{"compound": "chalcopyrite Ga0.5Al0.5P", "system": "(110) facet, 7.7 Å film", "method": "PBE", "remark": "doubtful: it includes the strain energy of another functional's geometry", "surface energy [J/m²]": 0.8}
{"compound": "C2 Si1 W1", "space_group": "P3m1, trigonal", "system": "(11-20) facet, 4.6 Å film", "method": "PBE", "remark": "doubtful: it includes the strain energy of another functional's geometry", "surface energy [J/m²]": 2.1}
{"compound": "rutile-type WO2", "system": "(110) facet, 10.5 Å film", "method": "r²SCAN", "surface energy [J/m²]": 2.0}
{"compound": "Hf1 Ni2 Si2", "space_group": "I4/mmm, tetragonal", "system": "(100) facet, 3.7 Å film", "method": "r²SCAN", "remark": "doubtful: it includes the strain energy of another functional's geometry", "surface energy [J/m²]": 2.2}
{"compound": "chalcopyrite MgSiN2", "system": "(110) facet, 8.1 Å film", "method": "PET-MAD-S 1.6 (machine-learned potential)", "surface energy [J/m²]": 2.2}
{"compound": "FeSi-type RuSi", "space_group": "P213, cubic", "system": "(001) facet, 7.1 Å film", "method": "LDA", "remark": "doubtful: it includes the strain energy of another functional's geometry", "surface energy [J/m²]": 2.6}
{"compound": "Mo2AsP", "space_group": "Pmc21", "system": "(010) surface, 6.4 Å film", "method": "PBE", "surface energy [J/m²]": 2.2}
{"compound": "Al1 F1 Hf1 N2", "space_group": "P-6m2, hexagonal", "system": "(11-20) facet, 11.6 Å film", "method": "PBE", "surface energy [J/m²]": 1.1}